Computed values

compound, symmetry, system, method, remark, result
Ga2Al4P3As3, P3m1, -, GAM, -, elastic constant C13 26.76 GPa; elastic constant C33 157.8 GPa; elastic constant C44 38.68 GPa; Poisson's ratio (Hill average) 0.226; Vickers hardness (empirical estimate) 7.051 GPa; longitudinal speed of sound in a polycrystal 6.133 km/s
NiAs-type AlP, -, ε_biax = -2.25% in the (11-20) plane, DFT (PBEsol), -, "density of states within about 0.2 eV of the Fermi level 0.151 states/eV per atom; mean Fermi velocity 6.272 10⁵ m/s; energy relative to the unstrained cell 10.58 meV/atom; mean in-plane stress, positive in tension -4.805 GPa"
In4Pd6SnPb, C2/m, -0.5% biaxial strain in the (100) plane, PET-OMat-S (machine-learned potential), -, volume 18.8 Å³/atom
HfSnO4, Pm, -, HSEsol, "doubtful: the cells may differ in a second way, such as a distortion that only some of them made, so their differences needn't come from the stated change", computed smallest direct gap 3.966 eV; hole mass (harmonic mean over directions) 1.288 m_e
ZnPtSrAs2, I-4m2, -, PET-MAD-S 1.6 (machine-learned potential), without LO-TO splitting, top optical phonon 182 cm-1
Pt6CrTa, P-6m2, -, DFT-LDA, -, density of states within about 0.2 eV of the Fermi level 0.883 states/eV per atom; spin polarisation near the Fermi level 45.15 %; largest spin moment on one atom 2.649 μB
Ag5Cu, Cmmm, "(001) plane strained biaxially by +3%, remaining dimensions unchanged", DFT (PBEsol), "doubtful: the k-mesh, or the interpolation on it, may be too coarse", density of states within about 0.2 eV of the Fermi level 0.291 states/eV per atom
W, Fd-3m, ε_biax = +1.5% in the (001) plane, hybrid DFT (HSE06), -, density of states within about 0.2 eV of the Fermi level 0.844 states/eV per atom
La4BiAs2Te, P-1, -, DFT (r2SCAN), -, density 6.647 g/cm³; mean distance to the nearest neighbour 3.142 Å; lattice constant a 9.006 Å; lattice constant b 9.022 Å; lattice constant c 9.033 Å
ordered Mg0.4Hg0.6Te, I-4m2, -, PET-MAD-S 1.6 (machine-learned potential), -, lowest optical phonon at the zone centre (negative if imaginary) 16.04 cm⁻¹
CdGeTeO6, P-31m, -, MACE-MPA-0 (machine-learned potential), -, bulk modulus 52 GPa
Mo2Y2O7, Fd-3m, "+1.6% uniaxial deformation along [001], cell otherwise fixed", DFT (PBEsol), -, net moment 0.36 μB/atom
MnHg3Se4, P-43m, -, DFT-LDA, -, energy of formation -0.16 eV/atom
ordered HgBeSe0.5Te1.5, P3m1, ε_biax = +0.8% in the (10-10) plane, DFT (r2SCAN), -, volume 27.7 Å³/atom
Fe2S3, P-31c, -, BLYP, doubtful: it includes the strain energy of another functional's geometry, energy of formation -0.33 eV/atom
LuSbO4, I41/amd, -, DFT (PBEsol), -, volume 14.1 Å³/atom
CoMoSi, P4/nmm, -, DFT (PBEsol), -, bulk modulus 256 GPa
Sn2CuPd2Au, P3m1, [1-100] axis strained uniaxially by +1%, AM05+SOC, -, density of states within about 0.2 eV of the Fermi level 0.326 states/eV per atom
V2CrCN2, Fmmm, "(001) plane strained biaxially by +1%, remaining dimensions unchanged", DFT (r2SCAN), doubtful, net moment 0.00 μB/atom
PbCa2Cl6, P-31m, "(0001) plane strained biaxially by +1.5%, remaining dimensions unchanged", vdW-DF-cx, -, "energy relative to the unstrained cell 2.219 meV/atom; mean in-plane stress, positive in tension 0.792 GPa"
Zr3S3Se2Te, Cm, "(001) plane strained biaxially by -4.5%, remaining dimensions unchanged", r²SCAN+D3(BJ), -, "density of states within about 0.2 eV of the Fermi level 0.163 states/eV per atom; energy relative to the unstrained cell 47.10 meV/atom; mean in-plane stress, positive in tension -6.809 GPa"
SnCr2NiO6, R3, -, SCAN0, -, net moment 0.40 μB/atom
Li2SiO3, Cmc2_1, [010] axis strained uniaxially by +2.4%, HSE06@PBE, -, computed band gap 6.97 eV
SnBa6O8, Fm-3m, -, SevenNet-l3i5 (machine-learned potential), -, shear modulus (Hill average) 37.84 GPa; Young's modulus (Hill average) 96.04 GPa; elastic constant C11 121.5 GPa; elastic constant C12 43.17 GPa; elastic constant C44 36.98 GPa; Poisson's ratio (Hill average) 0.269